{"formula": "Ga1 In2 N5 Sc2", "sg": "R-3m, rhombohedral", "xc": "DFT-PBEsol", "average electron effective mass [m₀]": 0.45}